Computed values

Formula; Space group; Method; States at Fermi level with spin-orbit coupling [per eV per atom]
ZrFeRuSn; F-43m; DFT (r2SCAN); 0.49
CsRbIn2Pb2; P4mm; DFT (r2SCAN); 0.11
RbPdIrO₆; P312; DFT (r2SCAN); 0.31
LiCa₂IrO₆; P2₁/c; DFT (r2SCAN); 0.24
CsKTlBi; F4̄3m; r2SCAN+rVV10; 0.19
Cu₂AuF₈; P1̄; r2SCAN+U+rVV10; 0.67
BaSr4Au2; P21/m; DFT (r2SCAN); 0.71
TiV₆Sn₆; P6/mmm; DFT (r2SCAN); 0.41
YbY₂RhPd₂Pb₃; Amm2; DFT (r2SCAN); 1.01
Ba₅AuI₅; C2/m; r2SCAN+rVV10; 0.63
Sr4SnP; P4/mmm; DFT (r2SCAN); 0.19
KGaBiH; P3m1; r2SCAN+rVV10; 0.004
La₄AuN₂; Cmcm; DFT (r2SCAN); 0.74
Li₄Eu₃Bi₄; Immm; r2SCAN+rVV10; 0.45
Ca₄SnP; P4/mmm; DFT (r2SCAN); 0.19
La₄SbN₂; Cmcm; DFT (r2SCAN); 0.45
Ba₂TiIrO₆; Fm3̄m; DFT (r2SCAN); 0.28
RhIrAsO6; P-31c; DFT (r2SCAN); 0.31